| Compound | System | Method | Remark | Reaction energy (electronic) [eV] | Free energy of reaction, ΔGr, at 200 °C and a partial pressure of 1 bar for each gas [eV] | Free energy of reaction, ΔGr, at 300 °C and a partial pressure of 1 bar for each gas [eV] | Free energy of reaction, ΔGr, at 400 °C and a partial pressure of 1 bar for each gas [eV] |
|---|---|---|---|---|---|---|---|
| the reaction 2 Ru(tmm)(CO)3(g) + 7 SiH2Cl2(g) → Ru2Si3(s) + 4 SiCl2(g) + 4 C2H2(g) + 6 CO(g) + 6 H2(g) + 6 HCl(g) | tmm: trimethylenemethane | r²SCAN+rVV10//rev-vdW-DF2 | this method missed its lab check, putting depositions too far uphill | 23.29 | 10.46 | 8.10 | 5.74 |
| the reaction Ti(N(CH3)2)4(g) + 3/2 [AlCl3]2(g) + 5/2 H2(g) → Al3Ti(s) + 4 CH3NCH2(g) + 9 HCl(g) | - | rev-vdW-DF2 | this method missed its lab check, putting depositions too far uphill | 15.91 | 9.72 | 8.58 | 7.43 |
| reaction Ru(MeCp)2(g) + 31/2 O2(g) → Ru(s) + 12 CO2(g) + 7 H2O(g) | - | r²SCAN+rVV10//rev-vdW-DF2 | this method missed its lab check, putting depositions too far uphill | -63.55 | -64.54 | -64.84 | -65.14 |
| reaction 2 Ni(tmeda)Cl2(g) + 4/3 SiH2I2(g) → Ni2Si(s) + 2 tmeda(g) + 1/3 SiCl4(g) + 4/3 I2(g) + 8/3 HCl(g) | tmeda: tetramethylethylenediamine | rev-vdW-DF2 | this method missed its lab check, putting depositions too far uphill | 0.22 | -2.18 | -2.62 | -3.07 |
| reaction IrCp(CO)2(g) + 25/2 O3(g) → Ir(s) + 5 CO2(g) + 2 CO(g) + 25/2 O2(g) + 5/2 H2O(g) | - | rev-vdW-DF2 | this method missed its lab check, putting depositions too far uphill | -41.64 | -47.30 | -48.51 | -49.69 |
| the reaction Mo(N(CH3)2)4(g) + 8/3 SiH4(g) → Mo(s) + 8/3 SiH3N(CH3)2(g) + 2/3 N2(g) + 8/3 CH4(g) | - | rev-vdW-DF2 | this method missed its lab check, putting depositions too far uphill | -3.76 | -5.43 | -5.79 | -6.15 |
| reaction 1/2 [NiCl2]2(g) + 5/2 SiH3N(CH3)2(g) → NiSi2(s) + 1/2 SiCl4(g) + 5/2 HN(CH3)2(g) + 5/2 H2(g) | - | r²SCAN+rVV10//rev-vdW-DF2 | this method missed its lab check, putting depositions too far uphill | -2.97 | -3.93 | -4.15 | -4.36 |
| the reaction 2 Ni(EtCp)2(g) + 3 Al(CH3)3(g) → Ni2Al3(s) + 4 cyclo[C(CHCH3)CHCHCHCH](g) + 9/2 C2H4(g) + 13/2 H2(g) | - | r²SCAN+rVV10//rev-vdW-DF2 | this method missed its lab check, putting depositions too far uphill | 6.21 | -0.58 | -1.73 | -2.88 |
| the reaction 3 IrCl(CO)3(g) + 13/2 SiH3N(CH3)2(g) → Ir3Si5(s) + 13/2 CH3NCH2(g) + 3/2 SiCl2(g) + 9 CO(g) + 13 H2(g) | - | optB88-vdW//rev-vdW-DF2 | this method missed its lab check, putting depositions too far uphill | 9.94 | -4.42 | -6.98 | -9.56 |
| the reaction 9 Cu(dmap)2(g) + 22 Al(CH3)3(g) → Cu9Al4(s) + 18 Al(dmap)(CH3)2(g) + 30 CH3(g) | dmap: 1-dimethylamino-2-propoxide | optB88-vdW//rev-vdW-DF2 | this method missed its lab check, putting depositions too far uphill | 7.30 | -3.50 | -5.36 | -7.19 |
| reaction Rh(acac)(cod)(g) + 25/2 H2(g) → Rh(s) + 2 CO(g) + 11 CH4(g) | acac: acetylacetonate, cod: 1,5-cyclooctadiene | optB88-vdW//rev-vdW-DF2 | this method missed its lab check, putting depositions too far uphill | -8.07 | -7.54 | -7.74 | -7.89 |
| reaction MoO2Cl2(g) + 5 SiH3N(CH3)2(g) → MoSi2(s) + 5 CH3NCH2(g) + SiCl2(g) + 2 SiO(g) + 10 H2(g) | - | r²SCAN+rVV10//rev-vdW-DF2 | this method missed its lab check, putting depositions too far uphill | 10.25 | 1.75 | 0.25 | -1.27 |